| Compound | Case | Theory | Remark | Result |
|---|---|---|---|---|
| N on O's site with added F near the interface of amorphous SiO2 on amorphous InGaZnO4 | 6.5 Å into the amorphous InGaZnO4 from interface 1 | TASK | one site in one model; a metastable level in HSE06; includes a wider rearrangement of the stack; an unsure charge correction; the same calculation in HSE06 missed its lab check | Fermi level above the amorphous InGaZnO4 VBM at which charge states +6 and +5 have equal formation energy 1.02 eV |
| O vacancy with added N near the amorphous Al2O3/amorphous InGaZnO4 interface | at a depth of 2.5 Å in amorphous InGaZnO4 from interface 2 | HSE06 | one site in one model; one charge is only metastable; the glass itself may hold the carrier; the defect moves or rebonds away from this site; a nearby site is lower; a lower state of another sort isn't counted; includes a wider rearrangement of the stack; an unsure charge correction; this method missed its lab check | Fermi level above the amorphous InGaZnO4 VBM at which charge states +4 and +3 have equal formation energy 2.93 eV |
| Zn on Hf's site near the interface of amorphous HfO2 on amorphous InGaZnO4 | 2.6 Å into the amorphous HfO2 from interface 2, at a site bonded to 6 O | HISS | one site in one model; a metastable level in HSE06; includes a wider rearrangement of the stack; the same calculation in HSE06 missed its lab check | Fermi level above the amorphous InGaZnO4 VBM at which charge states 0 and -1 have equal formation energy 2.52 eV |